{"compound": "ordered Ga₀.₂Al₀.₈As₀.₂Sb₀.₈", "space_group": "Imm2", "system": "(100) face, 8.6 Å film", "method": "vdW-DF3-opt1", "IP [eV]": 5.1}
{"compound": "Sc₂RhIn₈", "space_group": "P4/mmm", "system": "neutral vacancy on the In sublattice (site 1 of 3), 33-atom cell", "method": "r2SCAN meta-GGA", "electronic density of states near the Fermi level (within about 0.4 eV) [states/eV per atom]": 0.356}